Relaxed structures from a DFT study of interstitial Au at the 90° Shockley partial in Si (Fd-3m)

They can include metastable forms and reference structures, such as a clean host or a free molecule. Learned potentials proposed many of the starting structures, and made any amorphous part.

The defect in the dipole's cell (AuSi576, charge -1), relaxed in r2SCAN:
577
Lattice="18.8433 -18.9121 -0.0004 21.0148 18.9121 -0.0003 0 0 15.3992" pbc="T T T"
Si 16.459 -13.004 0.031
Si 23.089 -12.989 0.039
Si 18.673 -12.208 0.03
Si 25.258 -12.152 0.037
Si 11.926 -9.876 0.022
Si 7.478 -6.658 0.04
Si 9.709 -5.795 0.037
Si 30.689 5.806 0.003
Si 32.937 6.63 0.03
Si 26.252 9.056 0
Si 28.492 9.856 0.021
Si 15.173 12.198 0.019
Si 21.765 12.208 0.021
Si 17.371 12.972 0.002
Si 23.979 12.998 0.034
Si 17.304 15.31 0.026
Si 19.472 16.151 0.048
Si 21.018 -16.153 0.082
Si 16.558 -15.362 0.065
Si 9.703 -3.377 0.059
Si 5.084 -2.747 0.092
Si 38.135 -0.392 0.059
Si 35.935 0.388 0.082
Si 35.372 2.709 0.074
Si 8.652 2.903 0.124
Si 4.348 3.57 0.09
Si 23.889 15.358 0.068
Si 4.763 -0.39 0.241
Si 2.512 0.403 0.161
Si 9.101 0.624 0.52
Au 32.942 0.057 1.248
Si 11.365 0.633 1.422
Si 28.751 -0.458 1.747
Si 15.735 -0.399 1.698
Si 19.882 -3.553 1.843
Si 13.149 -3.48 1.821
Si 15.446 -2.746 1.824
Si 22.113 -2.743 1.846
Si 22.342 -0.388 1.806
Si 17.991 0.394 1.772
Si 24.577 0.413 1.792
Si 18.275 2.743 1.825
Si 11.778 2.916 1.783
Si 20.51 3.547 1.845
Si 13.99 3.602 1.806
Si 14.053 5.942 1.845
Si 15.272 -12.277 1.946
Si 15.269 -9.889 1.918
Si 21.949 -9.841 1.92
Si 28.527 -9.781 1.873
Si 17.505 -9.085 1.912
Si 10.811 -9.04 1.945
Si 24.145 -9.027 1.915
Si 30.752 -6.767 1.875
Si 17.544 -6.716 1.877
Si 24.164 -6.681 1.885
Si 13.084 -5.863 1.874
Si 19.776 -5.915 1.876
Si 26.369 -5.897 1.87
Si 32.912 -5.889 1.932
Si 26.442 -3.55 1.854
Si 28.66 -2.826 1.856
Si 24.933 2.753 1.86
Si 27.231 3.492 1.869
Si 20.626 5.905 1.874
Si 27.318 5.868 1.901
Si 29.581 6.625 1.944
Si 16.258 6.711 1.866
Si 22.858 6.699 1.887
Si 9.691 6.813 1.863
Si 29.603 9.028 1.946
Si 16.281 9.057 1.898
Si 22.899 9.061 1.915
Si 11.913 9.827 1.873
Si 18.484 9.848 1.909
Si 25.131 9.847 1.928
Si 18.456 12.199 1.94
Si 17.705 -16.153 1.992
Si 19.9 -15.353 1.999
Si 19.792 -12.997 1.959
Si 21.988 -12.196 1.958
Si 10.828 -6.633 1.95
Si 6.325 -5.887 1.97
Si 6.259 -3.515 2.005
Si 32.873 -3.524 1.965
Si 35.097 -2.847 1.975
Si 8.478 -2.651 2.019
Si 35.051 -0.525 2.021
Si 31.666 2.663 1.985
Si 5.449 2.771 2.025
Si 34.054 3.344 1.971
Si 7.574 3.669 2.036
Si 34.049 5.773 1.955
Si 7.514 6.001 1.967
Si 25.114 12.217 1.955
Si 20.653 12.998 1.951
Si 20.56 15.353 1.984
Si 22.755 16.15 2.001
Si 1.448 -0.4 2.083
Si 39.06 0.401 2.056
Si 5.83 0.425 2.189
Si 30.856 0.412 2.242
Si 8.104 -0.311 2.378
Si 12.375 -0.305 3.418
Si 14.665 0.406 3.598
Si 12.029 -2.649 3.737
Si 19.052 -0.403 3.713
Si 25.541 -0.398 3.75
Si 27.749 0.345 3.693
Si 21.294 0.407 3.741
Si 14.993 2.751 3.724
Si 10.776 3.766 3.734
Si 18.629 -9.858 3.841
Si 25.227 -9.82 3.843
Si 14.161 -9.068 3.837
Si 20.843 -9.059 3.838
Si 27.422 -9.04 3.8
Si 14.194 -6.684 3.802
Si 20.869 -6.702 3.806
Si 27.42 -6.721 3.791
Si 29.639 -6.041 3.785
Si 16.446 -5.914 3.797
Si 23.08 -5.897 3.806
Si 29.643 -3.735 3.779
Si 16.544 -3.549 3.757
Si 23.17 -3.544 3.778
Si 18.802 -2.758 3.766
Si 25.382 -2.754 3.775
Si 28.296 2.673 3.823
Si 21.586 2.758 3.774
Si 17.214 3.541 3.753
Si 23.843 3.553 3.789
Si 17.321 5.898 3.786
Si 23.959 5.913 3.814
Si 10.782 6.072 3.776
Si 13 6.749 3.776
Si 19.537 6.695 3.802
Si 26.212 6.683 3.829
Si 13.004 9.069 3.797
Si 19.576 9.052 3.831
Si 21.79 9.847 3.844
Si 15.194 9.861 3.817
Si 15.161 12.203 3.844
Si 21.02 -16.154 3.93
Si 16.533 -15.373 3.897
Si 16.444 -13.014 3.873
Si 23.089 -12.99 3.888
Si 18.661 -12.217 3.874
Si 25.259 -12.153 3.886
Si 11.925 -9.876 3.865
Si 7.479 -6.659 3.89
Si 9.71 -5.795 3.887
Si 9.704 -3.378 3.909
Si 31.756 -2.821 3.927
Si 5.085 -2.749 3.941
Si 35.329 2.72 3.9
Si 30.63 3.431 3.946
Si 4.35 3.57 3.939
Si 30.677 5.827 3.908
Si 32.932 6.63 3.876
Si 26.251 9.06 3.853
Si 28.492 9.856 3.874
Si 21.766 12.206 3.872
Si 17.359 12.971 3.881
Si 23.981 12.995 3.885
Si 17.284 15.309 3.927
Si 23.891 15.355 3.919
Si 19.446 16.153 3.917
Si 37.987 -0.399 3.995
Si 2.522 0.404 4.009
Si 35.729 0.384 4.033
Si 8.652 2.902 3.973
Si 4.77 -0.391 4.089
Si 31.102 -0.594 4.379
Si 9.104 0.624 4.369
Si 11.366 0.634 5.271
Si 28.933 -0.648 5.427
Si 15.734 -0.399 5.552
Si 17.989 0.393 5.631
Si 11.777 2.917 5.633
Si 28.522 -9.785 5.723
Si 30.736 -6.772 5.718
Si 17.553 -6.701 5.728
Si 24.149 -6.705 5.733
Si 13.085 -5.864 5.723
Si 19.783 -5.907 5.729
Si 26.351 -5.941 5.717
Si 26.392 -3.611 5.7
Si 13.15 -3.481 5.671
Si 19.886 -3.548 5.699
Si 28.598 -2.937 5.687
Si 15.446 -2.746 5.675
Si 22.117 -2.742 5.706
Si 22.336 -0.387 5.684
Si 24.565 0.418 5.692
Si 18.274 2.743 5.678
Si 24.924 2.759 5.724
Si 20.508 3.548 5.702
Si 27.218 3.507 5.747
Si 13.989 3.602 5.656
Si 14.052 5.942 5.696
Si 20.625 5.906 5.727
Si 16.256 6.714 5.71
Si 22.857 6.7 5.743
Si 9.689 6.81 5.713
Si 16.279 9.06 5.738
Si 11.905 9.823 5.72
Si 17.695 -16.152 5.831
Si 19.892 -15.355 5.841
Si 13.087 -13.029 5.806
Si 19.785 -13.001 5.804
Si 15.315 -12.223 5.795
Si 21.982 -12.203 5.805
Si 15.291 -9.852 5.767
Si 21.941 -9.851 5.768
Si 17.521 -9.064 5.762
Si 10.814 -9.04 5.795
Si 24.135 -9.044 5.764
Si 10.831 -6.633 5.799
Si 32.914 -5.958 5.781
Si 6.327 -5.888 5.82
Si 32.852 -3.623 5.825
Si 34.997 -2.771 5.832
Si 31.938 2.682 5.845
Si 34.175 3.512 5.826
Si 27.313 5.881 5.762
Si 7.513 6 5.817
Si 29.572 6.651 5.822
Si 29.6 9.045 5.81
Si 22.899 9.062 5.767
Si 18.485 9.841 5.762
Si 25.131 9.847 5.782
Si 18.457 12.189 5.797
Si 25.115 12.217 5.807
Si 20.652 12.997 5.799
Si 20.562 15.353 5.832
Si 22.757 16.149 5.849
Si 6.26 -3.515 5.854
Si 8.479 -2.651 5.868
Si 1.459 -0.401 5.922
Si 34.601 -0.427 5.941
Si 39.076 0.407 5.896
Si 5.45 2.771 5.874
Si 7.575 3.668 5.885
Si 5.835 0.425 6.037
Si 32.301 0.342 6.123
Si 8.108 -0.311 6.227
Si 12.374 -0.306 7.267
Si 28.03 0.303 7.434
Si 14.66 0.406 7.449
Si 25.731 -0.395 7.542
Si 27.425 -6.72 7.646
Si 29.646 -6.042 7.641
Si 16.449 -5.908 7.648
Si 29.648 -3.739 7.623
Si 16.545 -3.545 7.609
Si 23.194 -3.531 7.632
Si 18.803 -2.755 7.621
Si 25.414 -2.741 7.623
Si 12.029 -2.65 7.587
Si 19.052 -0.401 7.574
Si 21.297 0.407 7.611
Si 28.384 2.657 7.632
Si 14.99 2.751 7.574
Si 21.586 2.757 7.63
Si 17.209 3.543 7.601
Si 10.776 3.767 7.584
Si 17.318 5.9 7.633
Si 10.781 6.073 7.626
Si 12.999 6.752 7.626
Si 13.001 9.074 7.647
Si 16.46 -12.996 7.725
Si 23.088 -12.989 7.737
Si 18.674 -12.206 7.725
Si 25.259 -12.152 7.736
Si 11.93 -9.86 7.72
Si 18.639 -9.846 7.692
Si 25.227 -9.819 7.694
Si 14.168 -9.057 7.69
Si 20.852 -9.051 7.689
Si 27.423 -9.04 7.653
Si 7.479 -6.653 7.744
Si 14.197 -6.676 7.654
Si 20.882 -6.692 7.658
Si 23.095 -5.888 7.657
Si 9.712 -5.795 7.737
Si 23.844 3.552 7.652
Si 30.711 5.798 7.738
Si 23.958 5.913 7.67
Si 19.535 6.694 7.653
Si 26.213 6.682 7.691
Si 32.949 6.654 7.732
Si 19.575 9.049 7.682
Si 26.253 9.06 7.708
Si 15.2 9.844 7.668
Si 21.788 9.849 7.693
Si 28.491 9.865 7.733
Si 15.172 12.178 7.698
Si 21.765 12.208 7.72
Si 17.352 12.997 7.713
Si 23.98 12.998 7.733
Si 17.263 15.349 7.748
Si 21.018 -16.152 7.774
Si 16.563 -15.356 7.753
Si 9.706 -3.378 7.758
Si 31.784 -2.872 7.773
Si 5.087 -2.747 7.789
Si 37.986 -0.396 7.799
Si 2.528 0.406 7.849
Si 35.729 0.396 7.816
Si 35.366 2.75 7.756
Si 8.653 2.903 7.823
Si 30.724 3.384 7.754
Si 4.349 3.57 7.786
Si 23.893 15.356 7.767
Si 19.441 16.156 7.754
Si 4.775 -0.389 7.935
Si 31.355 -0.588 8.148
Si 9.108 0.626 8.217
Si 11.367 0.634 9.12
Si 29.137 -0.588 9.282
Si 15.726 -0.397 9.403
Si 13.148 -3.479 9.523
Si 19.898 -3.542 9.548
Si 28.673 -2.874 9.537
Si 15.444 -2.745 9.526
Si 22.42 -0.387 9.511
Si 17.978 0.397 9.481
Si 24.695 0.397 9.503
Si 18.267 2.747 9.528
Si 11.777 2.917 9.483
Si 13.988 3.605 9.507
Si 14.05 5.944 9.547
Si 15.327 -12.212 9.648
Si 15.298 -9.843 9.619
Si 21.953 -9.839 9.619
Si 28.523 -9.785 9.576
Si 17.529 -9.057 9.613
Si 10.816 -9.034 9.648
Si 24.148 -9.027 9.615
Si 30.74 -6.768 9.578
Si 17.56 -6.694 9.578
Si 24.172 -6.683 9.585
Si 32.929 -5.978 9.631
Si 13.085 -5.86 9.575
Si 19.792 -5.901 9.578
Si 26.378 -5.903 9.569
Si 26.45 -3.562 9.551
Si 22.134 -2.735 9.554
Si 24.97 2.746 9.559
Si 20.501 3.549 9.55
Si 27.277 3.467 9.575
Si 20.622 5.905 9.576
Si 27.337 5.852 9.602
Si 16.257 6.708 9.562
Si 22.852 6.704 9.591
Si 9.689 6.81 9.564
Si 16.283 9.05 9.589
Si 22.897 9.064 9.616
Si 11.906 9.826 9.574
Si 18.482 9.85 9.605
Si 25.128 9.852 9.63
Si 18.453 12.203 9.633
Si 20.652 12.999 9.645
Si 17.712 -16.145 9.683
Si 19.906 -15.348 9.693
Si 13.102 -13.022 9.658
Si 19.795 -12.992 9.656
Si 21.991 -12.194 9.656
Si 10.83 -6.629 9.652
Si 6.325 -5.881 9.67
Si 32.88 -3.651 9.672
Si 6.262 -3.512 9.702
Si 35.016 -2.766 9.678
Si 8.482 -2.651 9.717
Si 39.073 0.41 9.713
Si 31.98 2.656 9.692
Si 5.449 2.772 9.722
Si 34.198 3.52 9.679
Si 7.574 3.669 9.735
Si 7.512 6.001 9.667
Si 29.595 6.628 9.655
Si 29.609 9.032 9.651
Si 25.115 12.22 9.655
Si 20.558 15.354 9.675
Si 22.755 16.15 9.693
Si 1.458 -0.399 9.754
Si 34.723 -0.406 9.773
Si 32.47 0.326 9.936
Si 5.845 0.427 9.88
Si 8.113 -0.31 10.074
Si 12.368 -0.304 11.12
Si 14.655 0.407 11.3
Si 12.026 -2.649 11.438
Si 19.068 -0.4 11.404
Si 25.807 -0.379 11.411
Si 28.166 0.275 11.371
Si 21.322 0.405 11.424
Si 14.989 2.752 11.425
Si 10.775 3.765 11.434
Si 18.644 -9.841 11.543
Si 25.233 -9.811 11.545
Si 14.171 -9.055 11.541
Si 20.858 -9.044 11.539
Si 27.428 -9.027 11.504
Si 14.199 -6.674 11.504
Si 20.89 -6.686 11.507
Si 27.436 -6.704 11.498
Si 29.653 -6.011 11.497
Si 16.451 -5.906 11.497
Si 23.104 -5.878 11.506
Si 29.681 -3.699 11.488
Si 16.548 -3.543 11.457
Si 23.215 -3.521 11.478
Si 18.807 -2.752 11.465
Si 25.438 -2.719 11.472
Si 28.409 2.644 11.495
Si 21.594 2.756 11.466
Si 17.208 3.545 11.454
Si 23.853 3.548 11.475
Si 17.316 5.903 11.488
Si 23.962 5.91 11.507
Si 10.78 6.071 11.477
Si 19.534 6.696 11.5
Si 26.216 6.679 11.518
Si 12.997 6.752 11.478
Si 13.001 9.074 11.5
Si 19.575 9.051 11.525
Si 26.253 9.058 11.548
Si 15.205 9.833 11.52
Si 21.788 9.849 11.541
Si 15.182 12.162 11.548
Si 21.023 -16.148 11.627
Si 16.577 -15.349 11.606
Si 16.469 -12.99 11.577
Si 23.092 -12.985 11.588
Si 18.681 -12.2 11.577
Si 25.262 -12.146 11.587
Si 11.934 -9.86 11.571
Si 7.478 -6.653 11.588
Si 9.71 -5.794 11.588
Si 9.703 -3.377 11.61
Si 31.831 -2.86 11.601
Si 5.088 -2.747 11.636
Si 38.049 -0.393 11.644
Si 35.386 2.752 11.61
Si 30.744 3.375 11.592
Si 4.353 3.574 11.637
Si 30.724 5.79 11.58
Si 32.958 6.653 11.583
Si 28.491 9.863 11.57
Si 21.767 12.207 11.566
Si 17.359 12.991 11.561
Si 23.981 12.997 11.581
Si 17.273 15.342 11.595
Si 23.895 15.356 11.611
Si 19.452 16.153 11.604
Si 2.543 0.411 11.679
Si 35.821 0.406 11.657
Si 8.65 2.902 11.673
Si 4.783 -0.388 11.773
Si 31.449 -0.559 11.867
Si 9.099 0.624 12.071
Si 11.36 0.634 12.974
Si 15.733 -0.398 13.246
Si 29.236 -0.576 13.329
Si 22.395 -0.386 13.345
Si 17.99 0.395 13.318
Si 24.65 0.406 13.315
Si 11.775 2.916 13.334
Si 28.523 -9.783 13.425
Si 30.738 -6.758 13.431
Si 17.56 -6.695 13.427
Si 24.175 -6.678 13.435
Si 13.085 -5.863 13.425
Si 19.791 -5.901 13.426
Si 26.379 -5.893 13.421
Si 13.148 -3.48 13.372
Si 19.898 -3.542 13.393
Si 26.457 -3.549 13.403
Si 28.68 -2.858 13.41
Si 15.444 -2.746 13.374
Si 22.134 -2.736 13.396
Si 18.275 2.745 13.374
Si 24.948 2.752 13.395
Si 20.51 3.548 13.392
Si 27.24 3.49 13.392
Si 13.988 3.603 13.357
Si 14.051 5.943 13.397
Si 20.625 5.907 13.422
Si 27.323 5.867 13.437
Si 16.255 6.714 13.418
Si 22.858 6.699 13.435
Si 9.689 6.812 13.414
Si 11.904 9.834 13.425
Si 17.714 -16.144 13.539
Si 19.907 -15.345 13.547
Si 13.109 -13.025 13.512
Si 19.796 -12.99 13.509
Si 15.33 -12.213 13.5
Si 21.992 -12.191 13.508
Si 15.299 -9.844 13.47
Si 21.954 -9.837 13.47
Si 17.529 -9.057 13.463
Si 10.815 -9.04 13.498
Si 24.149 -9.023 13.465
Si 10.83 -6.633 13.502
Si 32.935 -5.989 13.476
Si 6.324 -5.886 13.519
Si 32.891 -3.67 13.501
Si 35.028 -2.781 13.528
Si 39.148 0.423 13.541
Si 31.993 2.67 13.531
Si 34.213 3.517 13.537
Si 7.512 6.001 13.518
Si 29.58 6.641 13.479
Si 29.603 9.039 13.49
Si 16.281 9.06 13.451
Si 22.899 9.062 13.464
Si 18.486 9.841 13.452
Si 25.13 9.847 13.477
Si 18.463 12.188 13.475
Si 25.113 12.217 13.504
Si 20.658 12.995 13.494
Si 20.572 15.348 13.521
Si 22.765 16.149 13.539
Si 6.257 -3.514 13.554
Si 8.476 -2.65 13.569
Si 1.504 -0.396 13.593
Si 34.827 -0.417 13.595
Si 32.615 0.371 13.637
Si 5.447 2.772 13.574
Si 7.573 3.668 13.586
Si 5.823 0.424 13.738
Si 8.099 -0.311 13.929
Si 12.374 -0.305 14.968
Si 31.133 -0.64 15.122
Si 27.916 0.336 15.126
Si 14.663 0.406 15.146
Si 27.418 -6.719 15.348
Si 16.446 -5.912 15.346
Si 29.647 -3.736 15.348
Si 16.545 -3.548 15.305
Si 23.197 -3.529 15.328
Si 18.803 -2.756 15.311
Si 25.414 -2.727 15.32
Si 12.027 -2.649 15.287
Si 19.059 -0.403 15.251
Si 25.655 -0.375 15.263
Si 21.306 0.406 15.267
Si 28.317 2.673 15.322
Si 14.993 2.751 15.273
Si 21.591 2.756 15.316
Si 17.213 3.542 15.301
Si 23.851 3.547 15.326
Si 10.776 3.767 15.284
Si 17.32 5.9 15.337
Si 10.782 6.073 15.326
Si 13 6.753 15.325
Si 13.005 9.075 15.346
Si 18.638 -9.849 15.393
Si 25.227 -9.819 15.394
Si 14.162 -9.067 15.39
Si 20.852 -9.05 15.39
Si 27.42 -9.038 15.353
Si 14.194 -6.683 15.354
Si 20.881 -6.692 15.356
Si 29.633 -6.039 15.36
Si 23.094 -5.884 15.355
Si 31.782 -2.879 15.385
Si 30.644 3.403 15.381
Si 23.961 5.909 15.358
Si 19.537 6.696 15.351
Si 26.216 6.676 15.37
Si 19.575 9.053 15.379
Si 21.79 9.848 15.392
Si 15.2 9.858 15.382
